First-principles data

Compound, Symmetry, System, Theory, Remark, Result
TiNbCN, Cm, "+1.5% biaxial strain in the (001) plane, other dimensions held", PET-MAD-S 1.6 (machine-learned potential), -, strain energy per atom 8.297 meV/atom; ⟨σ_∥⟩ (tension positive) 8.221 GPa
Si3C, R3m, -3% uniaxial strain along [0001], PBE, doubtful, strain energy per atom 10.95 meV/atom
Ge5Si, Imm2, -2% uniaxial strain along [100], PBEsol, -, strain energy per atom 3.821 meV/atom; tension-positive uniaxial stress -2.752 GPa
scandium indium nitride Sc4InN5, R-3m, -1% biaxial strain in the (0001) plane, LDA, -, strain energy per atom 3.738 meV/atom; ⟨σ_∥⟩ (tension positive) -5.160 GPa
Co-Ti-Sn compound CoTiSn, P6_3/mmc, +0.5% biaxial strain in the (10-10) plane, PET-OMAD-S (machine-learned potential), -, strain energy per atom 0.436 meV/atom; ⟨σ_∥⟩ (tension positive) 0.873 GPa
RuMn3O8, Pm, +0.8% uniaxial strain along [100], MACE-MPA-0 (machine-learned potential), not the ground state, strain energy per atom 0.130 meV/atom; tension-positive uniaxial stress 0.507 GPa
InGa2PAs2, P3m1, -2.4% uniaxial strain along [1-100], PBE, -, strain energy per atom 3.886 meV/atom; tension-positive uniaxial stress -2.161 GPa
In2Ga5N7, I-4m2, -0.8% biaxial strain in the (001) plane, PBEsol, -, strain energy per atom 1.158 meV/atom; ⟨σ_∥⟩ (tension positive) -1.780 GPa